Computed values

Q: What does DFT (PBEsol) give for Rh adatom on Rh(111), ε_biax = +3% (remark: functionals disagree on its spin)?
A: The adatom–Rh bond length (shortest) at the most stable site is 2.39 angstrom, the vertical distance above the outermost atom of the clean surface, at the minimum-energy site is 1.55 angstrom, the Bader charge at the lowest-energy site is 0.00 e, the absolute Hirshfeld spin moment of the adatom at its most stable site is 0.00 μ_B and the relative energy of the hcp site with respect to the fcc site is -0.262 eV.